Computed values

| Crystal | System | Theory | Remark | Ru 3d5/2 chemical shift referenced to the substrate's own Ru 3d5/2 line [eV] | Ru 3d5/2 BE shift from the substrate line (initial-state part only) [eV] | Final-state (screening) contribution to the Ru 3d5/2 binding energy shift from the substrate line [eV] |
|---|---|---|---|---|---|---|
| bare RuAl (110) substrate | surface Ru atom (bonded to 6 Al and 4 Ru, and to O of the adsorbate; 0.1 Å above the adsorbate-free surface's top heavy atom; one of 4 alike) beside intact adsorbed RuO4, coverage 1.00 per nm² | r²SCAN ΔSCF on r²SCAN+rVV10 geometries | its lab check passed, but had no case like this; partly dissociated, with a bond stretched by over 18%; at best metastable, as a reacted form is lower | 0.28 | 0.42 | -0.14 |